Computed values

antipolar Pbca phase of HfO2 with 6.25% Si substitution on the cation sublattice, clamped to the polar phase's (111) plane at +3% biaxial strain, in its own lowest orientation, one quasi-random Hf30Si2O64 cell / r²SCAN+rVV10 / Bader charge of Si (average) 3.27 e / Bader charge of Hf (average) 2.73 e / Bader charge of O (average) -1.38 e
ZrO2 (Pca2₁) doped with Si at 6.25% of the cation sublattice, clamped to the polar phase's (001) plane at -2% biaxial strain, in its own lowest orientation, one quasi-random Zr30Si2O64 cell / r²SCAN+rVV10 / Bader charge of Si (average) 3.29 e / Bader charge of Zr (average) 2.69 e / Bader charge of O (average) -1.36 e